DFT results

r2SCAN+U run on Rb2NiTeO6 (#164) finished: calculated density = 4.56 g/cm³, E_hull (compound itself excluded from the hull) = 44 meV/atom
r²SCAN run on HfMnSi (Pnma), (101) surface finished: workfunction = 3.76 eV
r²SCAN run on ordered FeGa0.25Al0.75 (#47) finished: net magnetic moment μ = 0.00 Bohr magnetons per atom
r²SCAN run on ordered Ba0.75Sr0.25O (#166) finished: modulus of rigidity (G) = 41 GPa, elastic modulus = 105 GPa